Calculated properties

An In atom (neighbours O at 2.08, 2.09, 2.18, 2.39 and 2.53 Å; nearest metal Zn at 3.24 Å; 1.98 Å from the defect) with the most spin in its sphere at an O vacancy (charge +1; the missing O was bonded to 3 In; nearest metals In at 2.0 Å, In at 2.0 Å, In at 2.2 Å, Ga at 3.5 Å and Zn at 3.7 Å) in a-In–Ga–Zn–O with cation ratio In:Ga:Zn = 3:1:2 was studied in r²SCAN (remark: not checked against measurements; a learned potential made the glass; this method's Ga and In couplings were 30 to 70% too small in two measured radicals; the isotropic part lacks core polarization; this form is never the stable one in HSE06), where its isotropic hyperfine constant A_iso of ¹¹⁵In equals 1764 MHz, its smallest-magnitude eigenvalue of the In-115 hyperfine matrix equals 1710 MHz, its ¹¹⁵In HFCC (intermediate-magnitude principal component) equals 1712 MHz and its principal ¹¹⁵In hyperfine coupling constant of greatest magnitude equals 1871 MHz. Within HSE06 on r2SCAN geometries, an In atom (neighbours O at 2.05, 2.14, 2.17, 2.23 and 2.42 Å; H at 2.12 Å; nearest metal Zn at 3.03 Å; 2.12 Å from the defect) at an O vacancy holding two H (charge +1; as two H on metals; the missing O was bonded to 2 In and 1 Zn; nearest metals Zn at 1.8 Å, In at 2.1 Å, In at 2.2 Å, In at 3.2 Å and In at 3.4 Å) in amorphous indium-zinc oxide (1:1 In:Zn) (remark: a learned potential made the glass; the structure isn't a minimum in HSE06; this method's Ga and In couplings were 30 to 70% too small in two measured radicals; the isotropic part lacks core polarization; this form is never the stable one in HSE06) is found to have an isotropic hyperfine constant A_iso of ¹¹⁵In of -59.2 MHz, a smallest-magnitude eigenvalue of the In-115 hyperfine matrix of -55.4 MHz, a ¹¹⁵In HFCC (intermediate-magnitude principal component) of -60.1 MHz and a principal ¹¹⁵In hyperfine coupling constant of greatest magnitude of -62.2 MHz. An In atom (neighbours O at 2.08, 2.12, 2.16, 2.16 and 2.22 Å; nearest metal Ga at 2.89 Å; 4.59 Å from the defect) at an O vacancy (charge +1; the missing O was bonded to 1 In and 2 Zn; nearest metals Zn at 2.0 Å, In at 2.2 Å, Zn at 2.9 Å, Ga at 3.1 Å and Ga at 3.3 Å) in amorphous InGaZnO4 of low density (5.24 g/cm³) was studied in r²SCAN (remark: not checked against measurements; a learned potential made the glass; it may ionize in a larger cell; this method's Ga and In couplings were 30 to 70% too small in two measured radicals; the isotropic part lacks core polarization; this form is never the stable one in HSE06), where its isotropic hyperfine constant A_iso of ¹¹⁵In equals 550 MHz, its smallest-magnitude eigenvalue of the In-115 hyperfine matrix equals 547 MHz, its ¹¹⁵In HFCC (intermediate-magnitude principal component) equals 547 MHz and its principal ¹¹⁵In hyperfine coupling constant of greatest magnitude equals 558 MHz. Within r²SCAN, an In atom (neighbours O at 2.08, 2.09, 2.12, 2.16 and 2.17 Å; nearest metal In at 3.28 Å; 4.8 Å from the defect) at an O vacancy (charge +1; the missing O was bonded to 3 In; nearest metals In at 2.1 Å, In at 2.4 Å, In at 3.2 Å, In at 3.3 Å and Ga at 3.5 Å) in amorphous In-Ga-Zn oxide (In:Ga:Zn = 3:2:1) (remark: not checked against measurements; a learned potential made the glass; it may ionize in a larger cell; this method's Ga and In couplings were 30 to 70% too small in two measured radicals; the isotropic part lacks core polarization; this form is never the stable one in HSE06) is found to have an isotropic hyperfine constant A_iso of ¹¹⁵In of 288 MHz, a smallest-magnitude eigenvalue of the In-115 hyperfine matrix of 285 MHz, a ¹¹⁵In HFCC (intermediate-magnitude principal component) of 286 MHz and a principal ¹¹⁵In hyperfine coupling constant of greatest magnitude of 294 MHz. Within HSE06 on r2SCAN geometries, an In atom (neighbours O at 2.07, 2.12, 2.13, 2.15 and 2.21 Å; nearest metal Ga at 3.16 Å; 6.45 Å from the defect) at an O vacancy holding one H (charge 0; as H on metal; the missing O was bonded to 1 In, 1 Ga and 1 Zn; nearest metals Ga at 1.8 Å, Zn at 1.9 Å, In at 2.7 Å, Zn at 3.0 Å and Zn at 3.3 Å) in amorphous In-Ga-Zn oxide (In:Ga:Zn = 2:1:2) (remark: not checked against measurements; a learned potential made the glass; it may ionize in a larger cell; this method's Ga and In couplings were 30 to 70% too small in two measured radicals; the isotropic part lacks core polarization; this form is never the stable one in HSE06) is found to have an isotropic hyperfine constant A_iso of ¹¹⁵In of 141 MHz, a smallest-magnitude eigenvalue of the In-115 hyperfine matrix of 137 MHz, a ¹¹⁵In HFCC (intermediate-magnitude principal component) of 137 MHz and a principal ¹¹⁵In hyperfine coupling constant of greatest magnitude of 151 MHz. Within LAK on r2SCAN geometries, an In atom (neighbours O at 2.10, 2.13, 2.13, 2.18 and 2.19 Å; H at 2.12 Å; nearest metal Zn at 3.07 Å; 2.12 Å from the defect) at interstitial H (charge 0; as H on metal; nearest metals In at 2.0 Å, In at 2.1 Å, Zn at 3.1 Å, In at 3.2 Å and In at 3.5 Å) in amorphous indium-zinc oxide (5:1 In:Zn) (remark: a learned potential made the glass; the structure isn't a minimum in HSE06; the isotropic part lacks core polarization; this form is never the stable one in HSE06) is found to have an isotropic hyperfine constant A_iso of ¹¹⁵In of -244 MHz, a smallest-magnitude eigenvalue of the In-115 hyperfine matrix of -217 MHz, a ¹¹⁵In HFCC (intermediate-magnitude principal component) of -254 MHz and a principal ¹¹⁵In hyperfine coupling constant of greatest magnitude of -261 MHz. Within LAK on r2SCAN geometries, an In atom (neighbours O at 2.06, 2.11, 2.12, 2.28 and 2.37 Å; nearest metal In at 3.20 Å; 2.33 Å from the defect) at an O vacancy (charge +1; the missing O was bonded to 2 In and 1 Ga; nearest metals In at 2.1 Å, In at 2.3 Å, Ga at 3.3 Å, In at 3.4 Å and In at 3.6 Å) in amorphous indium-gallium oxide (1:1 In:Ga) (remark: not checked against measurements; a learned potential made the glass; it may ionize in a larger cell; the isotropic part lacks core polarization; this form is never the stable one in HSE06) is found to have an isotropic hyperfine constant A_iso of ¹¹⁵In of 411 MHz, a smallest-magnitude eigenvalue of the In-115 hyperfine matrix of 403 MHz, a ¹¹⁵In HFCC (intermediate-magnitude principal component) of 403 MHz and a principal ¹¹⁵In hyperfine coupling constant of greatest magnitude of 428 MHz. Within r²SCAN, an In atom (neighbours O at 2.10, 2.10, 2.15, 2.29 and 2.52 Å; nearest metal Ga at 2.90 Å; 4.45 Å from the defect) at an O vacancy holding one H (charge 0; as H on metal; the missing O was bonded to 1 In, 1 Ga and 1 Zn; nearest metals In at 2.0 Å, Zn at 2.1 Å, Ga at 2.5 Å, Ga at 3.2 Å and Zn at 3.5 Å) in a-In–Ga–Zn–O with cation ratio In:Ga:Zn = 1:2:1 (remark: not checked against measurements; a learned potential made the glass; this method's Ga and In couplings were 30 to 70% too small in two measured radicals; the isotropic part lacks core polarization; this form is never the stable one in HSE06) is found to have an isotropic hyperfine constant A_iso of ¹¹⁵In of 1268 MHz, a smallest-magnitude eigenvalue of the In-115 hyperfine matrix of 1211 MHz, a ¹¹⁵In HFCC (intermediate-magnitude principal component) of 1217 MHz and a principal ¹¹⁵In hyperfine coupling constant of greatest magnitude of 1376 MHz. Within LAK on r2SCAN geometries, an In atom (neighbours O at 2.09, 2.11, 2.20, 2.25 and 2.32 Å; H at 2.00 Å; nearest metal In at 2.98 Å; 2.0 Å from the defect) at an O vacancy holding one H (charge 0; as H on metal; the missing O was bonded to 1 In and 2 Ga; nearest metals Ga at 1.8 Å, Ga at 1.9 Å, In at 2.2 Å, Ga at 3.5 Å and Ga at 3.8 Å) in a-In–Ga–Zn–O with cation ratio In:Ga:Zn = 2:3:1 (remark: not checked against measurements; a learned potential made the glass; the isotropic part lacks core polarization; this form is never the stable one in HSE06) is found to have an isotropic hyperfine constant A_iso of ¹¹⁵In of -112 MHz, a smallest-magnitude eigenvalue of the In-115 hyperfine matrix of -105 MHz, a ¹¹⁵In HFCC (intermediate-magnitude principal component) of -114 MHz and a principal ¹¹⁵In hyperfine coupling constant of greatest magnitude of -119 MHz. Within LAK on r2SCAN geometries, an In atom (neighbours O at 2.11, 2.13, 2.16, 2.18 and 2.34 Å; nearest metal Zn at 2.96 Å; 2.08 Å from the defect) with the most spin in its sphere at an O vacancy (charge +1; the missing O was bonded to 3 In and 1 Zn; nearest metals In at 2.1 Å, Zn at 2.2 Å, In at 2.2 Å, In at 2.6 Å and Ga at 3.3 Å) in amorphous In-Ga-Zn oxide (In:Ga:Zn = 2:1:1) (remark: not checked against measurements; a learned potential made the glass; it may ionize in a larger cell; the isotropic part lacks core polarization; this form is never the stable one in HSE06) is found to have an isotropic hyperfine constant A_iso of ¹¹⁵In of 1571 MHz, a smallest-magnitude eigenvalue of the In-115 hyperfine matrix of 1522 MHz, a ¹¹⁵In HFCC (intermediate-magnitude principal component) of 1523 MHz and a principal ¹¹⁵In hyperfine coupling constant of greatest magnitude of 1669 MHz. Within r²SCAN, an In atom (neighbours O at 2.08, 2.17, 2.20 and 2.21 Å; nearest metal In at 3.11 Å; 1.81 Å from the defect) with the most spin in its sphere at an O vacancy (charge +1; the missing O was bonded to 2 In and 2 Ga; nearest metals In at 1.8 Å, Ga at 2.0 Å, In at 2.3 Å, Ga at 2.8 Å and Ga at 3.4 Å) in amorphous indium-gallium oxide (2:1 In:Ga) (remark: not checked against measurements; a learned potential made the glass; it may ionize in a larger cell; this method's Ga and In couplings were 30 to 70% too small in two measured radicals; the isotropic part lacks core polarization; this form is never the stable one in HSE06) is found to have an isotropic hyperfine constant A_iso of ¹¹⁵In of 2816 MHz, a smallest-magnitude eigenvalue of the In-115 hyperfine matrix of 2750 MHz, a ¹¹⁵In HFCC (intermediate-magnitude principal component) of 2752 MHz and a principal ¹¹⁵In hyperfine coupling constant of greatest magnitude of 2947 MHz. Within HSE06 on r2SCAN geometries, an In atom (neighbours O at 2.12, 2.28, 2.28, 2.33 and 2.42 Å; nearest metal Ga at 2.97 Å; 2.02 Å from the defect) with the most spin in its sphere at an O vacancy (charge +1; the missing O was bonded to 4 In; nearest metals In at 2.0 Å, In at 2.2 Å, In at 2.3 Å, In at 3.0 Å and Ga at 3.2 Å) in amorphous indium-gallium oxide (3:1 In:Ga) (remark: not checked against measurements; a learned potential made the glass; it may ionize in a larger cell; this method's Ga and In couplings were 30 to 70% too small in two measured radicals; the isotropic part lacks core polarization; this form is never the stable one in HSE06) is found to have an isotropic hyperfine constant A_iso of ¹¹⁵In of 5926 MHz, a smallest-magnitude eigenvalue of the In-115 hyperfine matrix of 5855 MHz, a ¹¹⁵In HFCC (intermediate-magnitude principal component) of 5858 MHz and a principal ¹¹⁵In hyperfine coupling constant of greatest magnitude of 6064 MHz. Within HSE06 on r2SCAN geometries, an In atom (neighbours O at 2.05, 2.15, 2.15, 2.26, 2.31 and 2.36 Å; nearest metal Zn at 3.02 Å; 5.19 Å from the defect) at an O vacancy (charge +1; the missing O was bonded to 1 In and 2 Zn; nearest metals Zn at 1.9 Å, In at 2.0 Å, Zn at 2.4 Å, Zn at 2.8 Å and In at 3.4 Å) in amorphous In-Ga-Zn oxide (In:Ga:Zn = 1:1:2) (remark: not checked against measurements; a learned potential made the glass; this method's Ga and In couplings were 30 to 70% too small in two measured radicals; the isotropic part lacks core polarization; this form is never the stable one in HSE06) is found to have an isotropic hyperfine constant A_iso of ¹¹⁵In of 131 MHz, a smallest-magnitude eigenvalue of the In-115 hyperfine matrix of 128 MHz, a ¹¹⁵In HFCC (intermediate-magnitude principal component) of 128 MHz and a principal ¹¹⁵In hyperfine coupling constant of greatest magnitude of 136 MHz. An In atom (neighbours O at 2.11, 2.17 and 2.23 Å; H at 2.11 Å; nearest metal Ga at 3.19 Å; 2.07 Å from the defect) with the most spin in its sphere at an O vacancy holding one H (charge 0; as H on metal; the missing O was bonded to 1 In and 3 Ga; nearest metals Ga at 2.1 Å, In at 2.1 Å, Ga at 2.3 Å, Ga at 2.4 Å and Ga at 3.3 Å) in amorphous indium-gallium oxide (1:2 In:Ga) was studied in r²SCAN (remark: not checked against measurements; a learned potential made the glass; this method's Ga and In couplings were 30 to 70% too small in two measured radicals; the isotropic part lacks core polarization; this form is never the stable one in HSE06), where its isotropic hyperfine constant A_iso of ¹¹⁵In equals 6876 MHz, its smallest-magnitude eigenvalue of the In-115 hyperfine matrix equals 6797 MHz, its ¹¹⁵In HFCC (intermediate-magnitude principal component) equals 6800 MHz and its principal ¹¹⁵In hyperfine coupling constant of greatest magnitude equals 7031 MHz. An In atom (neighbours O at 2.00, 2.03, 2.08, 2.36 and 2.45 Å; nearest metal Ga at 3.01 Å; 4.17 Å from the defect) at interstitial H (charge 0; as H on metal; nearest metals Zn at 1.7 Å, Zn at 1.8 Å, Ga at 2.9 Å, Ga at 3.0 Å and In at 3.1 Å) in a-In–Ga–Zn–O with cation ratio In:Ga:Zn = 1:4:1 was studied in r²SCAN (remark: a learned potential made the glass; the structure isn't a minimum in HSE06; this method's Ga and In couplings were 30 to 70% too small in two measured radicals; the isotropic part lacks core polarization; this form is never the stable one in HSE06), where its isotropic hyperfine constant A_iso of ¹¹⁵In equals -24.7 MHz, its smallest-magnitude eigenvalue of the In-115 hyperfine matrix equals -22.8 MHz, its ¹¹⁵In HFCC (intermediate-magnitude principal component) equals -25.3 MHz and its principal ¹¹⁵In hyperfine coupling constant of greatest magnitude equals -25.9 MHz. An In atom (neighbours O at 2.08, 2.15, 2.23 and 2.43 Å; H at 2.02 Å; nearest metal Zn at 3.04 Å; 2.02 Å from the defect) at an O vacancy holding one H (charge 0; as H on metal; the missing O was bonded to 2 In and 1 Zn; nearest metals Zn at 1.8 Å, In at 2.1 Å, In at 2.3 Å, In at 3.4 Å and Zn at 3.4 Å) in a-In–Ga–Zn–O with cation ratio In:Ga:Zn = 2:1:3 was studied in HSE06 on r2SCAN geometries (remark: not checked against measurements; a learned potential made the glass; it may ionize in a larger cell; this method's Ga and In couplings were 30 to 70% too small in two measured radicals; the isotropic part lacks core polarization; this form is never the stable one in HSE06), where its isotropic hyperfine constant A_iso of ¹¹⁵In equals 1727 MHz, its smallest-magnitude eigenvalue of the In-115 hyperfine matrix equals 1678 MHz, its ¹¹⁵In HFCC (intermediate-magnitude principal component) equals 1679 MHz and its principal ¹¹⁵In hyperfine coupling constant of greatest magnitude equals 1823 MHz. An In atom (neighbours O at 2.15, 2.16, 2.22 and 2.23 Å; nearest metal Zn at 2.93 Å; 1.97 Å from the defect) with the most spin in its sphere at an O vacancy (charge +1; the missing O was bonded to 3 In; nearest metals In at 2.0 Å, In at 2.0 Å, In at 2.2 Å, Zn at 3.2 Å and Zn at 3.2 Å) in amorphous In-Zn oxide (In:Zn = 1:5) was studied in HSE06 on r2SCAN geometries (remark: not checked against measurements; a learned potential made the glass; it may ionize in a larger cell; this method's Ga and In couplings were 30 to 70% too small in two measured radicals; the isotropic part lacks core polarization; this form is never the stable one in HSE06), where its isotropic hyperfine constant A_iso of ¹¹⁵In equals 2534 MHz, its smallest-magnitude eigenvalue of the In-115 hyperfine matrix equals 2470 MHz, its ¹¹⁵In HFCC (intermediate-magnitude principal component) equals 2472 MHz and its principal ¹¹⁵In hyperfine coupling constant of greatest magnitude equals 2661 MHz. An In atom (neighbours O at 2.06, 2.08, 2.11 and 2.22 Å; H at 2.09 Å; nearest metal Zn at 3.06 Å; 2.09 Å from the defect) at interstitial H (charge 0; as H on metal; nearest metals Zn at 1.8 Å, Zn at 1.8 Å, In at 2.1 Å, Zn at 2.9 Å and In at 3.5 Å) in a-In–Ga–Zn–O with cation ratio In:Ga:Zn = 5:1:6 was studied in HSE06 on r2SCAN geometries (remark: a learned potential made the glass; the structure isn't a minimum in HSE06; this method's Ga and In couplings were 30 to 70% too small in two measured radicals; the isotropic part lacks core polarization; this form is never the stable one in HSE06), where its isotropic hyperfine constant A_iso of ¹¹⁵In equals -201 MHz, its smallest-magnitude eigenvalue of the In-115 hyperfine matrix equals -184 MHz, its ¹¹⁵In HFCC (intermediate-magnitude principal component) equals -208 MHz and its principal ¹¹⁵In hyperfine coupling constant of greatest magnitude equals -211 MHz. Within LAK on r2SCAN geometries, an In atom (neighbours O at 2.12, 2.12, 2.16, 2.25, 2.36 and 2.41 Å; nearest metal In at 3.33 Å; 2.87 Å from the defect) at interstitial H (charge 0; as H on metal; nearest metals Zn at 1.7 Å, Zn at 1.8 Å, Zn at 2.8 Å, Zn at 2.9 Å and In at 2.9 Å) in amorphous indium-zinc oxide (1:3 In:Zn) (remark: a learned potential made the glass; the structure isn't a minimum in HSE06; the isotropic part lacks core polarization; this form is never the stable one in HSE06) is found to have an isotropic hyperfine constant A_iso of ¹¹⁵In of -35.2 MHz, a smallest-magnitude eigenvalue of the In-115 hyperfine matrix of -34.0 MHz, a ¹¹⁵In HFCC (intermediate-magnitude principal component) of -35.2 MHz and a principal ¹¹⁵In hyperfine coupling constant of greatest magnitude of -36.5 MHz. An In atom (neighbours O at 2.05, 2.12, 2.17 and 2.20 Å; nearest metal Zn at 2.93 Å; 2.05 Å from the defect) at an O vacancy (charge +1; the missing O was bonded to 1 In and 2 Zn; nearest metals Zn at 1.9 Å, Zn at 1.9 Å, In at 2.1 Å, Zn at 3.3 Å and Zn at 3.4 Å) in amorphous indium-zinc oxide (1:2 In:Zn) was studied in HSE06 on r2SCAN geometries (remark: not checked against measurements; a learned potential made the glass; this method's Ga and In couplings were 30 to 70% too small in two measured radicals; the isotropic part lacks core polarization; this form is never the stable one in HSE06), where its isotropic hyperfine constant A_iso of ¹¹⁵In equals 734 MHz, its smallest-magnitude eigenvalue of the In-115 hyperfine matrix equals 694 MHz, its ¹¹⁵In HFCC (intermediate-magnitude principal component) equals 700 MHz and its principal ¹¹⁵In hyperfine coupling constant of greatest magnitude equals 806 MHz.